Simulation summary

| formula | symmetry | case | functional | magnetic moment [μ_B/atom] |
|---|---|---|---|---|
| monoclinic Ba3IrO6 | C2/m, no. 12 | -1.2% (010) biaxial strain | GGA-PBEsol | 0.29 |
| tetragonal RbMnSb | P4/nmm, no. 129 | - | BEEF-vdW | 0.00 |
| monoclinic FePd4Co4 | C2/m, no. 12 | - | GGA-PBEsol | 1.30 |
| MnAg3 | P4/mmm | +3.6% shear strain between [110] and [001] | GGA-PBEsol | 0.00 |